First-principles data

* SiH2Cl2 adsorbed on bare InAs(110), coverage 0.64 per nm², intact: r2SCAN+rVV10 (remark: at best metastable, as a reacted form is lower in r2SCAN+rVV10) shortest bond from adsorbate Cl to surface In 3.13 Å, largest change in Si-Cl bond length on adsorption 0.017 Å, largest change in Si-H bond length on adsorption -0.004 Å